First-principles data

With OFR2, we obtain for NbNi3 (R-3m) (remark: doubtful: it includes the strain energy of another functional's geometry) a total-energy difference E − E_P21/m of 39.87 meV/atom.
With vdW-DF-cx, we obtain for ε-plutonium (Im$\bar{3}$m) (remark: not the ground state; doubtful: it includes the strain energy of another functional's geometry) a total-energy difference E − E_P21/m of 835.9 meV/atom.
With MS0, we obtain for AlSBr (C2/m) (remark: doubtful: it includes the strain energy of another functional's geometry) a total-energy difference E − E_P21/m of -5.86 meV/atom.
Calculations on BaBi$_{2}$ (C2/m) with LDA (remark: doubtful: it includes the strain energy of another functional's geometry) yield a total-energy difference E − E_P21/m of 66.54 meV/atom.
With PBEsol+D3, we obtain for CsKMgPb (Amm2) (remark: doubtful: it includes the strain energy of another functional's geometry) a total-energy difference E − E_P21/m of 11.31 meV/atom.
With LDA, we obtain for SrScAgTe$_{3}$ (Cmcm) (remark: doubtful: it includes the strain energy of another functional's geometry) a total-energy difference E − E_P21/m of 30.39 meV/atom.